Computed values

* Si, Y interstitial (Y_{i}), charge +1, spin 1, about C3v symmetry, nucleus: Si with 4 Si at 2.34 to 2.54 Å and 1 Y at 2.82 Å, 2.82 Å from the atom with the most spin, mean of 3 alike: r2SCAN on HSE06 geometries (remark: the ground state is unsure) site spin magnetisation (Voronoi-cell integration) 0.078 electrons